According to r²SCAN, a (111)-oriented FeAu₃ surface (space group P4/mmm) has a work function of 4.95 eV. According to r²SCAN, RaBa₃N₂F₂ (space group Cm) has a density of 6.21 g/cm³, an energy above competing phases of 10 meV/atom and a cohesive energy of 4.27 eV/atom. According to r²SCAN, Ca₂CoGa₄Ge₂ (space group I4/mmm) has a bulk modulus of 71 GPa. At the r²SCAN level, a (111)-oriented BaP₈ surface (space group P1̄) shows a surface energy of 0.56 J/m². At the HSE level, Ag2HgSiSeS3 (space group Cm) shows a calculated least direct gap of 1.54 eV, a density of 5.50 g/cm³ and an energy above competing phases of 26 meV/atom. According to HSE, RbPb₂F₅ (space group Immm) has a calculated least direct gap of 5.24 eV and a calculated band gap with spin-orbit coupling of 4.81 eV. According to r²SCAN, CaAl2O4 (space group P6322) has a density of 2.82 g/cm³, an energy above competing phases of 141 meV/atom and a cohesive energy of 6.13 eV/atom. Measurements on CaAl2O4 (P21/c) find a density of 2.981 g/cm³ (298 K). According to HSE, Cs₄Co₃F₁₀ (space group Cmce) has a largest atomic moment of 2.65 μB and a magnetisation of 0.00 T.